Computed values

r2SCAN gives Sc3Ti in P63/mmc, #194 a CIELAB lightness L* of 79, an a* of 1, a CIELAB yellow-blue coordinate b* of -2 and a C* value in CIELAB color space of 2.

r2SCAN gives Ba4AlSbO8 in Cmmm, #65 a stiffness coefficient c11 of 206 GPa, a stiffness coefficient c12 of 71.4 GPa, a stiffness coefficient c13 of 29.6 GPa, a stiffness coefficient c22 of 183 GPa, a stiffness coefficient c23 of 69.7 GPa and a stiffness coefficient c33 of 205 GPa.

r²SCAN+rVV10 shifted to the HSE06 gap predicts that magnesium indium sulfide in I-42m, #121 has an ordinary refractive index at 589 nm of 2.35 and an index of refraction for c-polarized light (589 nm) of 2.37.

r2SCAN gives CsLa(SeO3)2 in C2/c an avg. Bader charge (Cs) of 0.89 e, an avg. Bader charge (La) of 2.28 e, an avg. Bader charge (Se) of 2.00 e and an avg. Bader charge (O) of -1.20 e.